Calculated properties

At the DFT (r2SCAN) level, As<sub>4</sub>BeCdSn<sub>2</sub> (#82) shows a heat of formation of -0.20 eV atom⁻¹.
At the hybrid DFT (HSE06) level, Na2ZnRhO4 (P2/c) shows a heat of formation of -1.32 eV atom⁻¹.